Simulation summary

formula	system	functional	remark	result
amorphous SiO₂ surface bearing 4.1 OH groups per nm²	reaction O-H* + MoO2Cl2 → O-MoO2Cl* + HCl at a full inhibitor layer of butyl(dimethylamino)dimethylsilane (bound by SiMe2(nBu)(NMe2) + H* → SiC6H15* + C2H7N; 2.1 per nm²), less one molecule per cell,, A = 1.45 nm², P = 10 Pa	transition-state theory on r2SCAN+rVV10	not checked against measurements; one patch of a glass that a learned potential made; the slab has a lower form; with estimated vibrations	log10 of the rate coefficient for desorption of the gaseous product in s⁻¹ at 400 °C 12.6; log10 of the reactive sticking coefficient at 400 °C -5.1
dimerized Si(100)-(2×1) surface saturated with one H atom per dimer atom	reaction Si-H* + BuPO3H2 → Si-O2P(OH)Bu* + H2 (BuPO3H2 = butylphosphonic acid), A = 1.18 nm², P = 10 Pa	transition-state theory on optB88-vdW//r2SCAN+rVV10	not checked against measurements	log10 of the rate coefficient for desorption of the gaseous product in s⁻¹ at 250 °C 12.4
β-Si₃N₄(0001) terminated with 6.0 Cl/nm² and 6.0 NH/nm²	reaction Mo(CO)6 → Mo(CO)5* + CO, A = 1.50 nm², P = 10 Pa	transition-state theory on optB88-vdW//r2SCAN+rVV10	not checked against measurements	log10 of the rate coefficient for desorption of the gaseous product in s⁻¹ at 250 °C 12.9
amorphous HfO₂ surface bearing 6.7 OH groups per nm²	reaction C6H5S* + H* → PhSH at a full inhibitor layer of benzenethiol (bound by PhSH + OH* → C6H5S* + H2O; 4.2 per nm²), slab cell with a surface area of 1.19 nm²	transition-state theory on r2SCAN+rVV10	this method missed its lab check on layers' densities and losses; one patch of a glass that a learned potential made	log10 of the rate coefficient for desorption of the gaseous product in s⁻¹ at 250 °C 7.3
amorphous WO₃ surface bearing 4.1 OH groups per square nanometer, a model of the native oxide on W metal	reaction [C4H9S]* + MoO2Cl2 → Cl* + [C4H9S]MoO2Cl at a full inhibitor layer of butanethiol (bound by BuSH + OH* → C4H9S* + H2O; 4.1 per nm²), A = 1.46 nm², P = 10 Pa	transition-state theory on optB88-vdW//r2SCAN+rVV10	not checked against measurements; one patch of a glass that a learned potential made; the separated products may be too high; with estimated vibrations	log10 of the rate coefficient for desorption of the gaseous product in s⁻¹ at 400 °C 11.1
amorphous Al2O3 with 7.2 OH per nm², carrying the product of MoCl5 → MoCl4* + Cl* (with one of the surface's O pulled off it and onto the Mo in the product's settled form, so that the unit has no bond to the surface)	reaction MoOCl4* + H2 → MoHOCl3* + HCl, A = 1.11 nm², P = 10 Pa	transition-state theory on r2SCAN+rVV10	not checked against measurements; one patch of a glass that a learned potential made; the precursor's own reaction is doubtful; the slab has a lower form	log10 of the rate coefficient for desorption of the gaseous product in s⁻¹ at 250 °C 10.9; log10 of the reactive sticking coefficient at 250 °C -12.7
amorphous Ta2O5 with 4.7 OH per nm²	reaction C5H13O3Si* + H2O → C5H14O3Si + OH* at a full inhibitor layer of trimethoxy(propyl)silane (bound by Si(nPr)(OMe)3 + H* → SiC5H13O2* + CH4O; 1.6 per nm²), 1.27 nm² cell, gas at 10 Pa	transition-state theory on r2SCAN+rVV10	this method missed its lab check on layers' densities and losses; one patch of a glass that a learned potential made; the slab has a lower form	log10 of the rate coefficient for desorption of the gaseous product in s⁻¹ at 250 °C 6.5; log10 of the reactive sticking coefficient at 250 °C -9.4
amorphous TiO₂ surface bearing 4.1 OH groups per nm²	reaction C5H13O2Si* + H* → C3H8 + C2H6O2Si* at a full inhibitor layer of trimethoxy(propyl)silane (bound by Si(nPr)(OMe)3 + H* → SiC5H13O2* + CH4O; 2.0 per nm²), slab cell with a surface area of 1.46 nm²	transition-state theory on optB88-vdW//r2SCAN+rVV10	r2SCAN+rVV10 missed its lab check on layers' densities and losses; one patch of a glass that a learned potential made; other bonds change too	log10 of the rate coefficient for desorption of the gaseous product in s⁻¹ at 250 °C 12.9
clean Pt(111) surface	reaction C5H14NSi* + H2 → SiMe3(NMe2) + H* at a full inhibitor layer of (dimethylamino)trimethylsilane (bound by SiMe3(NMe2) → SiC5H14N* + ½ H2; 1.8 per nm²), A = 1.67 nm², P = 10 Pa	transition-state theory on r2SCAN+rVV10	this method missed its lab check on layers' densities and losses	log10 of the rate coefficient for desorption of the gaseous product in s⁻¹ at 250 °C 6.9; log10 of the reactive sticking coefficient at 250 °C -3.8
Cu2O(100) with 5.6 bridging OH per nm² (a model of copper's native oxide)	reaction Ru(tmm)(CO)3 → Ru(tmm)(CO)2* + CO (Ru(tmm)(CO)3 = tricarbonyl(trimethylenemethane)ruthenium) at a full inhibitor layer of 3-hexyne (bound by hexyne + H* → C6H11*; 2.8 per nm²), less one molecule per cell,, 1.43 nm² cell, gas at 10 Pa	transition-state theory on r2SCAN+rVV10	not checked against measurements; with estimated vibrations	log10 of the rate coefficient for desorption of the gaseous product in s⁻¹ at 250 °C 9.4; log10 of the reactive sticking coefficient at 250 °C -15.2
clean Ru(0001) surface	reaction C5H14NSi* + NH3 → SiMe3(NMe2) + NH2* at a full inhibitor layer of (dimethylamino)trimethylsilane (bound by SiMe3(NMe2) → SiC5H14N* + ½ H2; 1.9 per nm²), A = 1.57 nm², P = 10 Pa	transition-state theory on r2SCAN+rVV10	this method missed its lab check on layers' densities and losses	log10 of the rate coefficient for desorption of the gaseous product in s⁻¹ at 250 °C 9.6; log10 of the reactive sticking coefficient at 250 °C -9.5